Calculated properties

According to r2SCAN+D3(BJ), RhAsSe (space group P213) (at 10 GPa) has a lowest optical phonon at the zone centre (negative if imaginary) of 135.4 cm⁻¹, a mean electronic relative permittivity of 17.43, a long-wavelength refractive index (mean over directions) of 4.175 and a birefringence (extraordinary less ordinary index) of 0.000. According to rVV10, C<sub>2</sub>HgN<sub>2</sub>S<sub>2</sub> (space group C2/m) (at 1 GPa) has a lowest optical phonon at the zone centre (negative if imaginary) of 34.57 cm⁻¹.